First-principles data

Formula	System	Theory	Remark	Oxygen K-edge photoabsorption onset (defined by σ reaching 0.25 Mb) [eV]	Spectral centroid Ec of the oxygen K-edge absorption in the range 528 to 548 eV [eV]	O K-edge NEXAFS peak position (1st of 4) [eV]	O K-edge absorption peak energy (2nd of 4 peaks) [eV]	hν at O K-edge XAS peak 3 of 4 [eV]	Position of the 4th of 4 absorption peaks at the O K edge [eV]
InGaZnO4 quenched into the amorphous state at 3 K ps⁻¹	O atom (neighbours Ga at 1.80 Å (which has 4 O), Zn at 1.92 Å (4 O), In at 2.09 Å (6 O)), defect-free, quenched sample 2, 1 eV broadening, energy scale calibrated to ZnO's measured peak	LAK with a full core hole on r2SCAN geometries	such values missed their lab check; a learned potential made the glass	532.21	538.65	534.3	535.9	537.9	544.9